Computed values

r2SCAN with HSE06 band edges predicts that a substitutional Cl impurity at the S site in Li3BS3 (Pnma) (site 8d at 0.08 0.59 0.24) has a ZPL energy for hole capture by the 0 charge state of 2.90 eV, a lattice relaxation energy for hole capture by the 0 charge state of 2.12 eV, an average phonon energy for hole capture in charge state 0 of 46 meV, a HR factor S, lower limit (h⁺ capture, charge state 0) of 46.5 and a classical hole capture barrier (q = 0) of 0.07 eV.